compound	space group	system	method	result
Ca2TiO4	I4/mmm	(211) surface	r2SCAN	surface energy 1.09 J m-2
Ge2MoN4	P63/mmc	-	HSE06	computed electronic band gap 1.26 eV